[r2SCAN] WSi2 (space group I4/mmm), He at a vacancy trap on the Si sublattice, 9 Si and 5 W around the helium atom: partial charge on helium from Bader analysis = -0.12 e, QTAIM atomic basin volume of He = 4.8 Å^3